Calculated properties

the gas-phase dissociative ionization e⁻ + Hf(SiH3)(NMe2)3 → Hf(SiH3)(NMe2)2⁺ + NMe2 + 2 e⁻ was studied in B2GP-PLYP-D3(BJ)//ωB97X-D3(BJ) (remark: not checked against measurements), where its minimum energy thermochemically required for the reaction at 0 K equals 10.13 eV. Within r2SCAN+rVV10, the band of the skeletal bend at C bonded to O and Ru (mixed with the skeletal bend at Ru bonded to three Al and six C; symmetric Ru-C stretch of C bonded to O and Ru; the 2nd highest in wavenumber of 3 such; 2 modes per cell) at the reacting site after the step Ru(dmbd)(CO)3 → Ru(dmbd)(CO)2* + CO* (dmbd = 2,3-dimethylbutadiene) on bare Al(111) (1.1 nm² cell) (remark: such values missed their lab check in r2SCAN+rVV10; the product may have lower forms) is found to have an intensity-weighted mean harmonic frequency of 453 cm^-1 and a harmonic frequency with H replaced by D of 453 cm^-1. Within harmonic transition-state theory on RPBE//rev-vdW-DF2, the reaction TiCpCl3* + H* → TiCpCl2* + HCl* on N/Ti-terminated TiN(100) (remark: an adsorbed state has a lower form, perhaps behind a barrier; only an estimate, as no saddle converged; a reactant or product has no intact minimum) is found to have a log₁₀(k1/s⁻¹), forward step, per site with θ = 1 for each adsorbed reactant, T = 200 °C of 3.4, a log₁₀(k1/s⁻¹), forward step, per site with θ = 1 for each adsorbed reactant, T = 300 °C of 5.0 and a log₁₀(k1/s⁻¹), forward step, per site with θ = 1 for each adsorbed reactant, T = 400 °C of 6.0. Within DFT-HSE06, C on Si's site next to a vacancy of N in β-Si3N4 in P63/m (on the N site with 3 Si neighbours at a mean 1.74 Å, net spin 1 μB at charge -2 and 0 μB at charge -3, in a metastable form at charge -2) (remark: it has rearranged away from the named sites; the same atoms are lower as another defect) is found to have a (-2/-3) triple acceptor level above the valence band of 3.76 eV and a (-2/-3) triple acceptor level below the conduction band of 2.01 eV. Within detailed balance with unit sticking on r2SCAN+rVV10//rev-vdW-DF2, HN(CH3)2 adsorbed on the Al/Ru-terminated RuAl(110) surface (remark: the same calculation in rev-vdW-DF2 missed its lab check on binding energies; the slab's lower magnetic state isn't used) is found to have a lg(k_des/s⁻¹) at T = 200 °C of 2.8, a lg(k_des/s⁻¹) at T = 300 °C of 5.2 and a lg(k_des/s⁻¹) at T = 400 °C of 6.9. A P–Cl defect pair (P_C–Cl_C) in 4H-silicon carbide (4H polytype, charge -1, spin 1/2, on the hexagonal site of C and the quasi-cubic site of C, about C1 symmetry, nucleus: Si with 4 C at 1.88 to 1.89 Å, 2.68 Å from the atom with the most spin) was studied in DFT-HSE06 (remark: probably depends on the cell's size; rough, as it's sensitive to the k-mesh; the isotropic part lacks core polarization), where its isotropic hyperfine interaction with the ²⁹Si nucleus equals -37.9 MHz and its axial component b of the ²⁹Si hyperfine tensor (A∥ = a + 2b) equals -1.80 MHz. Mg,Ta-codoped polar orthorhombic ZrO2 (Pca2₁) with 3.12% Mg and 6.25% Ta on the cation sites (stress-free, one quasi-random Zr29Ta2MgO64 cell, lowest unconstrained path found for polarization reversal in 32 formula units) was studied in HSE06 on r2SCAN+rVV10 geometries (remark: not checked against measurements), where its polarisation switching barrier equals 33.4 meV per formula unit. Within r2SCAN+rVV10, the reaction In(CH3)3(g) → In(CH3)2* + CH3* (dissociative adsorption) at the two atoms of one dimer (bare Si and bare Si) on Si(001) 2x1 (rest of the surface covered with H) (2.36 nm² cell) is found to have a final length of the In-Si bond formed in the reaction of 2.59 Å and a final length of the C-Si bond formed in the reaction of 1.89 Å. An O atom (of a hydroxyl; neighbours Ga at 2.05 Å (which has 5 O), Zn at 2.15 Å (4 O), In at 2.33 Å (5 O); H at 0.972 Å; 0.97 Å from the defect) at interstitial H (charge +1; as a hydroxyl; nearest metals Ga at 2.4 Å, Zn at 2.6 Å, In at 2.7 Å, Ga at 3.2 Å and Zn at 3.3 Å) in low-density amorphous structure of InGaZnO4 at 4.75 grams per cubic centimetre was studied in r2SCAN with half a core hole (remark: such values missed their lab check; a learned potential made the glass; includes a lasting rearrangement of the glass), where its change in oxygen K-edge X-ray absorption onset energy from that of the same atom without the defect equals 2.39 eV and its shift of the intensity-weighted mean energy of the O K-edge absorption vs. the same atom with the defect absent equals 1.47 eV. An ordered monolayer of the phosphonic acid C18H39O3P (R-PO(OH)2 → RPO3H* + ½ H2, R = octadecyl) on (111) face of bare platinum (5 molecules per nm², 1 per cell) was studied in rev-vdW-DF2 (remark: this kind of calculation missed its lab check; includes a rearrangement of the surface), where its SAM thickness (uncoated surface's top atom to molecules' top atom, H atoms excluded) equals 22.6 Å. N-substituted m-phase ZrO2 (P21/c) with an anion-site N fraction of 3.12% and a compensating O-vacancy fraction of 1.56% (clamped to the polar phase's (001) plane at -2% biaxial strain, in its own lowest orientation, Zr32O61N2 cell) was studied in DFT (LDA) (remark: not checked against measurements), where its calculated VBM–CBM gap (counting any defect levels) equals 3.3 eV. the reaction MoO2Br2* + Si* → MoO2Br* + SiBr* on Si-terminated Mo3Si(110) precovered with 11.8 O per nm² (1.35 nm² cell) was studied in r2SCAN+rVV10//rev-vdW-DF2 (remark: the same calculation in rev-vdW-DF2 missed its lab check on clean surfaces' barriers; the surface itself rearranges; the layer rearranges into a higher form than its reference, and a lower one may exist; the layer has a lower arrangement that the search missed; the barrier may be too low, as DFT didn't follow the whole path; DFT didn't follow the whole path), where its transition-state energy relative to the separately adsorbed reactants equals 2.33 eV. The ligand transfer Cl* + BBr3 → Br* + BClBr2, which hands Br to a top Cu atom (originally bonded to 3 Cl) on CuCl(110) (1.60 nm² cell) was studied in r2SCAN+rVV10 (remark: not checked against measurements; includes a rearrangement after desorption; the ligand ends on another atom; the whole slab distorted, so it may not be the real surface), where its desorption energy of the volatile product equals 0.02 eV. Within DFT-HSE06, a H–Ca defect pair (H_i–Ca_Al) in sapphire (aluminum oxide) (charge +1, spin 1/2, about C1 symmetry) is found to have a total spin population on the Al atoms of -0.02 electrons, a total spin population on the Ca atoms of 0.02 electrons, a total spin population on the H atoms of 0.00 electrons and a total spin population on the O atoms of 1.00 electrons. Within PBEsol ΔSCF on r2SCAN+rVV10 geometries, a surface Zr atom (bonded to 6 O, and to N of the adsorbate; 1.5 Å below the adsorbate-free surface's top heavy atom) beside intact adsorbed SiH(NMe2)3 on hydroxyl-covered monoclinic ZrO2(-111) with a bridging OH density of 4.5 × 10¹⁴ cm⁻² (coverage 0.75 per nm²) (remark: its lab check passed, but had no case like this; a bond of the surface opens; less sure for a transition metal in a compound) is found to have a Zr 3d5/2 BE shift from the substrate signal of -0.17 eV. gaseous ZnMeBr (name: bromo(methyl)zinc) was studied in G0W0@ωB97X-D3(BJ)//ωB97X-D3(BJ) (remark: not checked against measurements), where its binding energy of occupied level 8 counted down from the HOMO, degenerate levels counted once equals 23.5 eV. An O atom (bonded to 1 In and 2 Zn; 3.09 Å from the defect) at an O vacancy (charge +2; the missing O was bonded to 2 In and 2 Ga; nearest metals Ga at 2.4 Å, In at 2.5 Å, Ga at 2.6 Å, In at 2.9 Å and In at 3.6 Å) in amorphous In-Ga-Zn oxide (In:Ga:Zn = 2:3:1) was studied in HSE06 on r2SCAN geometries (remark: such values missed their lab check; a learned potential made the glass), where its oxygen-17 quadrupolar coupling C_Q equals -5.12 MHz. Within HSE06 on r2SCAN geometries, substitutional Ge on the In site at the In core of the undissociated 60° dislocation in cubic indium phosphide in F-43m (Burgers vector 1/2⟨110⟩, line along ⟨110⟩, glide plane (111), core structure: glide set, with a 5/7 ring and a single period, one defect per 16.7 Å of line) (remark: not checked against measurements) is found to have a stable q (core site, EF − EV = Eg/2) of 1 e and a ground-state charge of the defect in bulk material away from the dislocation, EF at the middle of the band gap of 1 e. Within optB88-vdW//rev-vdW-DF2, the reaction NiCp(NO)(g) + 5 O2(g) → Ni(s) + 5 CO2(g) + 3/2 H2(g) + 1/2 N2(g) + H2O(g) (remark: this method missed its lab check, putting depositions too far uphill) is found to have a ΔE_rxn (electronic) of -22.84 eV, a ΔG_rxn (200 °C, each gas at 1 bar) of -24.04 eV, a ΔG_rxn (300 °C, each gas at 1 bar) of -24.26 eV and a ΔG_rxn (400 °C, each gas at 1 bar) of -24.49 eV. Within RPBE//r2SCAN+rVV10, the reaction WCl4* → WCl3* + Cl* (further dissociation; following WCl5 → WCl4* + Cl*; the grafted W is bonded to four Rh of the surface) on bare Rh(111) (0.99 nm² cell) (remark: not checked against measurements; its electronic state is in doubt; r2SCAN+rVV10's magnetism here may be an artefact) is found to have a ΔEr to the product at the lowest-energy site found of -0.08 eV. Within r2SCAN+rVV10, the band of the Mo-O stretch of OH bonded to Mo (mixed with the motion of the slab's own bonds; one mode per cell) at the reacting site after the step O-MoCl3(OH)* + H2O → O-MoCl2(OH)2* + HCl (earlier: MoCl5 binds at O-H and loses Cl as HCl, then H2O replaces the grafted group's Cl with OH, releasing HCl) on α-cristobalite SiO2(101) with 4.9 single silanols per nm² (1.6 nm² cell) (remark: the product may have lower forms) is found to have a mean bond distance of the stretching bonds of 1.881 Å and a Cartesian spring constant between the bonded atoms along the internuclear axis of 20.5 eV/Å². Within DFT-r2SCAN, a Sr–S defect pair (Sr_Hf–S_O) in monoclinic hafnia (charge -2, on the O site with 3 Hf at 2.04 to 2.14 Å, atom: Hf with 6 O at 2.03 to 2.23 Å and 1 S at 2.42 Å, 2.4 Å from the defect) is found to have a net Bader charge on Hf in the ground state of 2.53 e and a Bader charge difference Δq of Hf (defective minus pristine crystal) of -0.12 e. one hydrogen atom incorporated on the zirconium sublattice of ZrSi2 at 4.3 Å below the silicon-terminated (021) face (axes c < a < b, H sits at the side of the vacancy, whose formation is included) was studied in RPBE on rescaled rev-vdW-DF2 geometries (remark: the same calculation in rev-vdW-DF2 missed its lab check on pure metals), where its energy to substitute H for Zr, with H from ½ H2(g) and Zr returned to Zr(s) equals 4.56 eV and its seg. energy (ref. like site at depth 4.6 Å, negative favors this site) equals 0.12 eV. The reaction Al-O + H2O → Al-OH + H-O of one molecule with one Al-O bond in amorphous LaAlO3 (at one 1.73 Å bond picked as typical, with the attacked Al bonded to 4 O, and the leaving O to 2 Al and 2 La at angles of 84°, 118° and 131° to the bond) was studied in transition-state theory on r2SCAN+rVV10 (remark: not checked against measurements; a learned potential made the glass; other bonds change too; the search is unsure in glasses with a metal; includes the molecule's move from another atom, where it may react more easily; the attacked bond doesn't fully break; no tunnelling or back reaction), where its log10 rate coefficient (s⁻¹, molecule already at the bond, 400 °C) equals 2.1 and its log10 rate coefficient (s⁻¹, molecule already at the bond, 900 °C) equals 6.9. A neutral In atom on Ge's site in Ge(110) surface covered with adsorbed chlorine (1.36 nm² cell) was studied in r2SCAN+rVV10 (remark: this method missed its lab check; includes the strain of a crowded layer), where its E_seg(6→surface), negative = favourable equals -0.38 eV, its E_seg (layer 6 → layer 2), negative if favorable equals -0.07 eV, its energy change on moving the atom from the sixth layer to the third layer equals -0.07 eV, its fourth-layer segregation energy, referenced to the sixth layer, negative if favourable equals -0.06 eV and its E_seg, layer 6 → top layer, with loss of that site's Cl as ½ Cl2 (negative for favourable segregation) equals 0.93 eV. Within DFT-r2SCAN, an O atom (bonded to 4 Zn; 3.49 Å from the defect) at two interstitial H from a split H2 (charge 0; as one H on metal and a hydroxyl; the metals nearest to either H are Zn at 1.6 Å, Zn at 2.4 Å, Zn at 2.5 Å, In at 2.6 Å and In at 2.7 Å) in amorphous In-Zn oxide (In:Zn = 1:5) (remark: not checked against measurements; a learned potential made the glass; includes a lasting rearrangement of the glass; with the core hole its sign may differ) is found to have an initial-state O 1s binding energy relative to the average for oxygen in the defect-free film of 0.17 eV and an O 1s binding energy shift in the initial-state approximation, relative to the same atom without the defect of 0.36 eV. Within r2SCAN+rVV10, InMe3 adsorbed on diamond(111), with one H on each top C atom (coverage 1.14 per nm², intact) (remark: not checked against measurements) is found to have an adsorption energy, defined as E(adsorbate/surface) − E(surface) − E(free adsorbate) of -0.53 eV. Within LAK + Landauer transport, Mo at the (11-21)[1-100] symmetric tilt grain boundary in hcp Ru (substituting for Ru, 4.77 solute atoms per nm²) (remark: the same calculation in r2SCAN missed its lab check on pure metals' clean boundaries; may not be converged) is found to have a segregation-induced change in GB specific resistance of 0.093 fΩ m², a resistance–area product (RA) of 0.491 fΩ m², a mean electron reflection probability of 43.6 % and a ballistic Landauer conductance per unit area of 0.8877 ×10¹⁵ S/m². Within DFT-r2SCAN, a Ga atom (with a share of the trapped electrons; neighbours O at 1.84, 1.86 and 1.92 Å; nearest metal Ga at 2.42 Å; 2.21 Å from the defect) at an O vacancy (charge 0; the missing O was bonded to 3 Ga; nearest metals Ga at 1.7 Å, Ga at 2.2 Å, Ga at 2.2 Å, Ga at 3.4 Å and Ga at 3.5 Å) in amorphous InGaO_x (In/Ga = 1/5) (remark: not checked against measurements; a learned potential made the glass; includes a lasting rearrangement of the glass; with the core hole its sign may differ) is found to have an initial-state Ga 1s binding energy relative to the average for gallium in the defect-free film of -0.43 eV and a Ga 1s binding energy shift in the initial-state approximation, relative to the same atom without the defect of -0.06 eV. gaseous FeF2(CO) (name: carbonyldifluoroiron) was studied in binary-encounter-Bethe (BEB) theory on G0W0 levels//ωB97X-D3(BJ) (remark: not checked against measurements), where its k_ion (Maxwellian electrons, kBT = 2 eV) equals 7.2e-17 m³/s, its k_ion (Maxwellian electrons, kBT = 3 eV) equals 7.8e-16 m³/s, its k_ion (Maxwellian electrons, kBT = 5 eV) equals 6.6e-15 m³/s and its k_ion (Maxwellian electrons, kBT = 10 eV) equals 4.3e-14 m³/s. Within CCSD(T)//ωB97X-D3(BJ), the gas-phase ion-pair formation e⁻ + Mn(MeCp)(CO) → Mn(CO)⁺ + MeCp⁻ + e⁻ (remark: not checked against measurements; spin-contaminated) is found to have a minimum energy thermochemically required for the reaction at 0 K of 8.20 eV. Within ωB97M-V/SMD//B3LYP-D4, the aqueous cleavage of the Sc-N bond of Sc(OH)F(H2O)-NHSc(OH)2(H2O) (a cluster model of ScN) by HF2⁻ (3 further explicit waters, etchant at 1 mol/L, a path on which the metal first binds the new group) (remark: this method missed its lab check; includes the metal's uptake of water; the metal may hold too few waters; forms with a further bridge, which can be much lower, were left out) is found to have a reactant complex (RC) electronic energy relative to infinitely separated reactants of -171.1 kJ mol⁻¹, an Eel(TS1, Sc-F formation) − Eel(separated reactants) of -162.5 kJ mol⁻¹, a first-intermediate electronic energy (after the metal binds a new group other than water, before bond cleavage) referenced to the reactants at infinite separation of -213.8 kJ mol⁻¹, a ΔEel(TS2, Sc–F formation) vs. separated reactants of -187.2 kJ mol⁻¹, a relative electronic energy of intermediate 2 with the bond uncleaved and a new ligand other than water at the metal center (separated reactants = 0) of -234.1 kJ mol⁻¹ and an electronic energy of the third transition state (Sc–N bond breaking with hydrogen transfer) with respect to the isolated reactants of -180.1 kJ mol⁻¹.